DFT results

According to r2SCAN+rVV10, a surface Al atom (bonded to 3 N, and to Xe of the adsorbate; 0.1 Å below the adsorbate-free surface's top heavy atom) beside reacted XeF2 (split into Xe (on Al) and 2 × F (on Al)) on bare AlN(10-10) (coverage 1.08 per nm²) (remark: other products may be lower) has a shortest Al-N bond distance of 1.77 Å, a longest Al-N bond distance of 1.85 Å and an Al–Xe bond length to the adsorbate of 2.96 Å.